| Crystal | Symmetry | System | Functional | Remark | Result |
|---|---|---|---|---|---|
| ordered Sn0.5Ge0.25Si0.25 | I-42d | neutral Si_Ge center, 32-atom simulation cell, with respect to the elemental phases | DFT-PBEsol | - | defect formation enthalpy ΔH_f 0.23 eV |
| V4FeGe3 | I4/mcm | - | DFT-PBEsol | - | density of states within about 0.4 eV of the Fermi energy 0.869 states/eV per atom; spin polarisation of the electronic states near the Fermi level -1.62 %; Voigt–Reuss–Hill shear modulus 105.5 GPa; Hill-averaged Young's modulus 267.5 GPa; second-order elastic constant C11 355.8 GPa; second-order elastic constant C12 128.7 GPa |
| CdPd8Te6 | Pm | middle pair | HSE12s | - | density of states within about 0.4 eV of the Fermi energy 0.372 states/eV per atom |
| potassium azide (KN3) | R-3m | (10-10) surface, 10.7 Å thin film | DFT-PBEsol | - | calculated energy gap 1.99 eV |
| Ta2V3Cu | R-3m | - | DFT-r2SCAN | - | average volume per atom 14.6 Å³/atom |
| ordered Zr5Zn0.5Cd0.5Pb3 | P-31m | - | PET-MAD-S 1.6 (machine-learned potential) | - | K_0 91 GPa |
| LiCu2AgZrSe4 | P-42m | - | DFT-HSE06 | - | calculated energy gap 2.45 eV |
| MgY2Ni9 | R3m | - | DFT-r2SCAN | - | density of states within about 0.4 eV of the Fermi energy 0.824 states/eV per atom; spin polarisation of the electronic states near the Fermi level -40.17 %; Voigt–Reuss–Hill shear modulus 65.20 GPa; Hill-averaged Young's modulus 170.3 GPa; second-order elastic constant C11 236.1 GPa; second-order elastic constant C12 112.2 GPa |
| BaAg6In6 | C2/m | neutral Vac_In center (site 2 of 3), 26-atom simulation cell, with respect to the elemental phases | DFT-HSE06 | doubtful: it includes the strain energy of another functional's geometry | defect formation enthalpy ΔH_f 1.25 eV |
| PdPtGe (11-20) | P3m1 | 8.1 Å thin film | DFT-HSE06 | doubtful | density of states within about 0.2 eV of the Fermi energy 0.332 states/eV per atom |
| Mn3Al2B2 | Cmmm | neutral Vac_Mn center (6-fold site), supercell of 35 atoms | rMS-RPBEl | - | density of states within about 0.4 eV of the Fermi energy 0.406 states/eV per atom; spin polarisation of the electronic states near the Fermi level -22.12 %; net μ_spin per cell 9.895 μ_B; largest atomic spin magnetic moment 2.186 μ_B |
| ScHf4Zn5 | P4/mmm | - | DFT-r2SCAN | - | density of states within about 0.4 eV of the Fermi energy 0.522 states/eV per atom |